Simulation summary

Calculations on Tl$_{5}$BiTe$_{4}$ (110) (space group #12) (d$_{slab}$ = 8.8 Å) with r2SCAN+SOC (remark: doubtful: it includes the strain energy of another functional's geometry) yield a specific surface energy of 0.21 J m-2.

Calculations on CsYbS$_{2}$ (space group #166) with PET-OMat-S (machine-learned potential) yield a formation enthalpy of -1.84 eV/atom.

Calculations on kagome metal potassium vanadium antimonide with r²SCAN yield a lattice constant a of 5.452 Å and a cell length c of 9.232 Å.

Calculations on Ti$_{3}$Ge (space group #63) with DFT-LDA yield a near-Fermi-level density of states (DOS, window half-width ≈ 0.4 eV) of 1.146 states/eV per atom.

Calculations on vanadium-site cerium (Ce$_{V}$) in CaV$_{2}$O$_{5}$ (space group #59) (substituted fraction x = 1/8) with r²SCAN yield a net magnetic moment of the simulation cell (spin only) of 1 μB and a largest local magnetic moment (spin contribution) of 0.704 μB.

With TM, we obtain for Si2AsNO (space group P21) a strong optical absorption onset E$_{onset}$ at 10 μm⁻¹ of 3.074 eV, a reflectance at 589 nm of 21.73 %, a refractive index at 589 nm of 2.746, an extinction coefficient at 589 nm of 0.000, a refractive index at 193 nm of 1.859 and an extinction coefficient at 193 nm of 1.590.

Calculations on AgCuIn$_{2}$Te$_{3}$S (space group #8) with HSE yield a calculated VBM–CBM gap of 0.65 eV.

With HSE, we obtain for a neutral phosphorus vacancy (VP) (site 4 of 6) in InAl$_{2}$P$_{3}$ (space group #156) (pure-element reservoirs, 48-atom supercell) (remark: doubtful: it includes the strain energy of another functional's geometry) an energy of formation of 2.60 eV.

With DFT-LDA, we obtain for Fe substituting for Se (site 1 of 2) in epsilon-InSe (space group P-6m2) (1 in 16) a net magnetic moment of the simulation cell (spin only) of 2.018 μB and a largest local magnetic moment (spin contribution) of 2.534 μB.

With HSE, we obtain for platinum-site palladium (PdPt) (site 2 of 3) in MoPt$_{5}$Cu$_{4}$ (space group #123) (20% Pd-doped) a near-Fermi-level density of states (DOS, window half-width ≈ 0.4 eV) of 0.487 states/eV per atom.

With HSE, we obtain for Ni$_{4}$Au (space group #12) (remark: doubtful: the cell isn't fully relaxed) a near-Fermi-level density of states (DOS, window half-width ≈ 0.4 eV) of 0.301 states/eV per atom, a spin polarisation near the Fermi level of -26.12 % and a largest local magnetic moment (spin contribution) of 0.989 μB.

With HSE12s, we obtain for a neutral Ir vacancy (11-fold site) in Zr2Ir3In2 (space group R-3m) (28-atom cell) a near-Fermi-level density of states (DOS, window half-width ≈ 0.4 eV) of 0.256 states/eV per atom.

Calculations on MnCo$_{5}$Ga$_{4}$ (space group #123) with MACE-MPA-0 (machine-learned potential) (remark: without LO-TO splitting) yield a top zone-centre optical mode of 264 1/cm.

With MACE-MPA-0 (machine-learned potential), we obtain for Hf$_{3}$NbAl$_{2}$C$_{2}$ (space group #156) an atomic volume of 16.2 Å3/atom.

With GGA-PBEsol, we obtain for ZrNiZn3 (space group P21/m) a Debye temperature (elastic) of 328.2 K.

With r2SCAN+SOC, we obtain for a neutral palladium antisite on the tin site (PdSn) in BaPd$_{4}$SnP$_{2}$ (space group #123) (supercell of 32 atoms) a near-Fermi-level density of states (DOS, window half-width ≈ 0.4 eV) of 0.560 states/eV per atom.

With HSE, we obtain for CaPb$_{2}$Te$_{3}$ (010) (space group #71) (d$_{slab}$ = 12.8 Å) a calculated VBM–CBM gap of 1.86 eV.

Calculations on CsNa2H3 (space group Immm) with HSE yield a calculated maximum bandgap in the neighbourhood of the Fermi energy of 3.896 eV and a calculated energy gap between occupied and unoccupied states of 3.896 eV.

With GGA-PBEsol, we obtain for a (001) film of strontium monosulfide (thickness of about 15 Å, with substitution of the outermost Sr by Cd) a ⟨d$_{NN}$⟩ of 2.785 Å, a vertical height h between the lowest and highest atoms of 11.81 Å and a substituent–host NN distance in the slab of 2.610 Å.

With HSE, we obtain for scandium-site lanthanum (LaSc) (14-fold site) in Sc$_{3}$CAs (space group #63) (5.56% La-doped) a near-Fermi-level density of states (DOS, window half-width ≈ 0.4 eV) of 0.528 states/eV per atom.

With HSE, we obtain for the (001) surface of LiO2 (space group Pa-3) (7.2 Å film) (remark: doubtful: it includes the strain energy of another functional's geometry) a specific surface energy of -0.45 J m-2.

With HSE, we obtain for Y15LuAs2P6Te8 (space group Cm) a near-Fermi-level density of states (DOS, window half-width ≈ 0.4 eV) of 0.306 states/eV per atom.

With r²SCAN, we obtain for Ca$_{2}$NbN$_{3}$ (110) (space group #15) (d$_{slab}$ = 10.8 Å) an electron affinity of 1.09 eV.

With r²SCAN, we obtain for a neutral K interstitial in KLiHgF6 (space group P312) (27-atom cell) (remark: doubtful: the average over energy may be far from the value at the Fermi level itself, and can even change the other way) a near-Fermi-level density of states (DOS, window half-width ≈ 0.4 eV) of 0.575 states/eV per atom.

With HSE, we obtain for V$_{2}$Sn (101) (space group #139) (d$_{slab}$ = 12.1 Å) a calculated VBM–CBM gap of 0.00 eV.

Calculations on La$_{2}$Zr$_{3}$Zn$_{2}$ (space group #160) with MACE-MPA-0 (machine-learned potential) yield a K$_{0}$ of 56 GPa.

With GGA-PBEsol, we obtain for Zr2TiVN4 (space group R3m) a c$_{33}$ of 468.4 GPa, a c$_{44}$ of 207.3 GPa, a Poisson's ratio (Voigt–Reuss–Hill average) of 0.254, a polycrystalline longitudinal sound velocity of 8.658 km s⁻¹, a shear sound speed (polycrystalline) of 4.969 km s⁻¹ and a Debye temperature (elastic) of 754.9 K.

Calculations on an arsenic-for-tellurium substitution (AsTe) (site 1 of 2) in Zn3SSeTe (space group Pm, No. 6) (site fraction 1/4) with HSE yield a calculated energy gap between occupied and unoccupied states of 0.000 eV.

With PET-OMat-S (machine-learned potential), we obtain for tantalum-site titanium (TiTa) in Ta$_{3}$Ir (space group #223) (substituted fraction x = 1/24) a substitutional energy of -0.21 eV.

With GGA-PBEsol, we obtain for Pt3TiNi2Al9 (space group R3) an atomic volume of 15.6 Å3/atom.

Calculations on the (101) surface of Ba4SnP (space group P4/mmm) (4.6 Å film) with r²SCAN yield a ⟨d$_{NN}$⟩ of 3.451 Å, a film thickness t from the outermost nuclear positions of 2.695 Å and a minimum atomic pair distance r$_{min}$ of 3.388 Å.

Calculations on Mg$_{2}$Al$_{2}$Se$_{3}$Te$_{2}$ (space group #164) with MACE-MPA-0+D3(BJ) (machine-learned potential) yield an arithmetic mean of the Voigt and Reuss shear moduli of 18.37 GPa, a VRH Young's modulus of 47.27 GPa, a c$_{11}$ of 84.59 GPa, a c$_{12}$ of 32.30 GPa, a c$_{13}$ of 13.02 GPa and a c$_{33}$ of 57.96 GPa.